compound, functional, remark, "log10 of the forward rate constant in s⁻¹ (200 °C, per site at unit coverages)", "log10 of the forward rate constant in s⁻¹ (300 °C, per site at unit coverages)", "log10 of the forward rate constant in s⁻¹ (400 °C, per site at unit coverages)", "log10 of the backward rate constant in s⁻¹ (300 °C, per site at unit coverages)"
ScCl3* + H* -> ScCl2* + HCl* on Al/Sc-terminated Al3Sc (111), harmonic transition-state theory on RPBE//rev-vdW-DF2, "no saddle, and the path may rise further", -9.6, -5.3, -2.3, 12.9